compound & case & theory & remark & isotropic ²⁹Si hyperfine coupling a [MHz] & axial ²⁹Si hyperfine coupling b (A∥ = a + 2b) [MHz] \\
\hline
zinc-blende silicon carbide & platinum substitutional on silicon (PtSi), 3C polytype, charge -1, spin 3/2, about Td symmetry, nucleus: Si with 4 C at 1.85 to 1.90 Å, 3.1 Å from the atom with the most spin, mean of 12 alike & r2SCAN on HSE06 geometries & the isotropic part lacks core polarization & 0.06 & -0.20 \\